r2SCAN+rVV10 predicts that a top Hf atom (originally bonded to 5 O) carrying 4 hfac (the surface has 4 H on its O atoms) on pristine amorphous HfO2 surface (1.19 nm² surface cell) (remark: a state may be metastable; crowded by its periodic images; one patch of a glass that a learned potential made) has a Bader charge of the Hf atom of 2.78 e, a total ligand charge from Bader analysis of -3.05 e, a Δz(Hf), outward positive of 3.29 Å, a shortest hafnium–surface bond length of 2.07 Å and a number of bonds still linking the Hf atom to the surface of 2. r2SCAN+rVV10 predicts that a top Hf atom (originally bonded to already come out onto the surface, 6.3 Å from its site, and has 6 F) carrying 2 hfac (the surface has 2 F fewer) on fluorinated (-111)-oriented slab of monoclinic HfO2 with 18.3 × 10¹⁴ fluorine atoms per cm² (reconstructed surface, 1.31 nm² cell) (remark: crowded by its periodic images; the surface has many rebuilt forms, and lower ones may exist; the surface is metastable, as it has a lower form) has a Bader charge of the Hf atom of 2.85 e, a total ligand charge from Bader analysis of -1.24 e, a Δz(Hf), outward positive of -0.16 Å, a shortest hafnium–surface bond length of 2.06 Å and a number of bonds still linking the Hf atom to the surface of 3.